Calculated properties

With HISS, we obtain for a (0 0 1)-oriented surface of ullmannite-type IrSbS (6.0 Å film) (remark: doubtful: it includes the strain energy of another functional's geometry) a γ_surf of 1.31 J/m².
Calculations on Zr4Ir4FeCoNi2Al4 (space group I-42m) with r2SCAN meta-GGA (remark: doubtful: it includes the strain energy of another functional's geometry) yield a ΔEf of -0.79 eV per atom.
Calculations on orthorhombic NiVO4 (space group #74) with DFT (PBEsol) (remark: doubtful: the moment doesn't fit the electron count, so bands are partly filled on this k-mesh) yield a DOS near EF (about ±0.4 eV) of 0.521 states/eV per atom, a spin polarization near EF of 7.59 % and a largest on-site spin moment of 0.122 μB.
Calculations on I substituting for Te (next to 1 Nb and 2 W) in orthorhombic NbW2MoTe8 (space group #25) (1 in 16) with r2SCAN-L (remark: doubtful: it includes the strain energy of another functional's geometry) yield an energy of substitution of -0.02 eV.
Calculations on a (10-10)-oriented surface of hexagonal Zr2TiAl3 (space group #194) (9.3 Å film) with DFT (PBEsol) yield a work function of 3.95 eV.
Calculations on Pt substituting for Ag in Ag2CdSiSe4 (space group I-42m) (1 in 8) with r2SCAN meta-GGA yield a unit-cell parameter a of 5.830 Å, a c-axis length of 11.98 Å, a mean dopant-site bond length (CN = 4) of 2.493 Å and a change in cell volume per atom of -1.038 %.
With r2SCAN meta-GGA, we obtain for La2PtGa (space group P21/m) a DOS near EF (about ±0.4 eV) of 0.848 states/eV per atom.
Calculations on monoclinic In3Ga2AlN3As3 (space group #8) with BEEF-vdW yield a DOS near EF (about ±0.4 eV) of 0.163 states/eV per atom and an energy relative to the composition-weighted average of Ga5AlN3As3 and In5AlN3As3 in their P31m forms of -80.94 meV per atom.
Calculations on tetragonal V4TiNbGa4 (space group #83) with r2SCAN meta-GGA yield a DOS near EF (about ±0.4 eV) of 0.680 states/eV per atom and an energy relative to the composition-weighted average of V2NbGa2 and V2TiGa2 in their P4/mbm forms of -2.388 meV per atom.
Calculations on orthorhombic IrGe4 (space group #68) with optB88-vdW (remark: doubtful: it includes the strain energy of another functional's geometry) yield a ΔEf of 0.00 eV per atom.
Calculations on a (0 0 1)-oriented surface of monoclinic NaAsS2 (space group #15) (5.5 Å film) with HSE12 yield an E_vac − E_CBM of 3.61 eV.
Calculations on orthorhombic Cu5Hg2Ga (space group #69) with DFT (PBEsol) yield a mean atomic volume of 14.0 Å³ per atom.
Calculations on a neutral F vacancy (site 2 of 6) in triclinic AuSb2F12 (space group #2) (30-atom cell, from the pure elements) with DFT-LDA (remark: doubtful: it includes the strain energy of another functional's geometry) yield a ΔEf of 2.76 eV.
Calculations on Ta2Pd (space group Fmmm) with r2SCAN+SOC yield a DOS near EF (about ±0.4 eV) of 0.759 states/eV per atom.
Calculations on monoclinic Pb2Ti4O9Cl2 (space group #12) with DFT (PBEsol) (remark: doubtful) yield a me* of 2.84 m_e.
Calculations on Pt substituting for Sb (site 3 of 3) in SbTe (space group P-3m1) (1 in 18) with r2SCAN+D3(BJ) yield a unit-cell parameter a of 4.252 Å, a c-axis length of 23.83 Å, a mean dopant-site bond length (CN = 3) of 2.695 Å and a change in cell volume per atom of -2.885 %.
With rev-vdW-DF2, we obtain for hexagonal Pt2Si3 (space group #194) a DOS near EF (about ±0.4 eV) of 0.301 states/eV per atom.
Calculations on a (1 0 0)-oriented surface of tetragonal LaBi3 (space group #139) (7.1 Å film) with DFT (PBEsol) yield a work function of 3.87 eV.
Calculations on a 2D form of monoclinic ZrReSe4 (space group #12) (1 layer) with HSE06 hybrid DFT yield a calculated bandgap energy of 0.00 eV.
Calculations on a neutral Sn vacancy (site 1 of 2) in monoclinic MgZnSn3O8 (space group #8) (26-atom cell, from the pure elements) with r2SCAN+rVV10 (remark: doubtful: it includes the strain energy of another functional's geometry) yield a ΔEf of 10.80 eV.
Calculations on a (0001)-oriented surface of rhombohedral Ca4Au2Ge (space group #166) (16.5 Å film) with HSE06 hybrid DFT (remark: doubtful) yield a DOS near EF (about ±0.2 eV) of 0.391 states/eV per atom.
With PET-MAD-S 1.6 (machine-learned potential), we obtain for triclinic Sr7Ca3 (space group #2) a mean atomic volume of 52.5 Å³ per atom.
With SG4, we obtain for the (10-11) surface of Pt2Sn3 (space group R-3c) (5.6 Å film) a DOS near EF (about ±0.2 eV) of 0.464 states/eV per atom.
With Stillinger-Weber (force field), we obtain for orthorhombic ZnHg4S2Se3 (space group #22) a mean atomic volume of 25.6 Å³ per atom.